Calculated properties

[r²SCAN] TiSnO4 (space group Cmmm), (010) surface, 13.4 Å film: valence band maximum below the vacuum level = 7.66 eV
[LDA] Pb5SnO6 (space group Pm), two-dimensional (2D) nanosheet, 2L (remark: doubtful): valence band maximum below the vacuum level = 3.98 eV
[r2SCAN+D4] ordered Bi2S1.5Te1.5 (space group C2/m), two-dimensional (2D) nanosheet, 1-layer: valence band maximum below the vacuum level = 5.66 eV
[vdW-DF-cx] HfO2 (100) (space group P4_2/nmc), 8.9 Å thin film: valence band maximum below the vacuum level = 5.06 eV